Computed values

Q: What does r2SCAN+rVV10 give for a Mg2CdZn2Te5(001) slab [I-4m2, no. 119] (top layer half a plane of Cd, then Te, from the bulk band edges)?
A: The electron affinity χ is 3.42 eV.

Q: What does r2SCAN give for a LaPtO3(110) slab [Pbcm, no. 57] (top layer 2 O, then La, from the bulk band edges)?
A: The electron affinity χ is 3.97 eV.

Q: What does r2SCAN give for a MgHf2O5(001) slab [Cmcm, no. 63] (top layer O, then HfO, from the bulk band edges)?
A: The electron affinity χ is 1.31 eV.

Q: What does r2SCAN give for a CsK2Sc(PO4)2(10-10) slab [P-3m1, no. 164] (top layer K (out of KPO), then O, PO (out of KPO) and 2 O, from the bulk band edges)?
A: The electron affinity χ is 0.24 eV.

Task: estimate the HSE06 result for an YCo(CN)6(10-10) slab [P6_3/mmc, no. 194] (top layer 2 N, then Y, from the bulk band edges).
Answer: electron affinity χ 2.81 eV

Task: estimate the HSE06 result for an YCrO4F(100) slab [C2/m, no. 12] (top layer O, then F and Cr, from the bulk band edges).
Answer: electron affinity χ 6.58 eV

Task: estimate the r2SCAN+rVV10 result for the (100) surface of C2H10AlB5N2O10 [Pc] (ending in H over OH2, from the bulk band edges).
Answer: electron affinity χ 0.58 eV

Q: What does HSE06 give for the (110) surface of Ga8As7P [F-43m] (ending in Ga4As4 over Ga4As3P, from the bulk band edges)?
A: The electron affinity χ is 3.83 eV.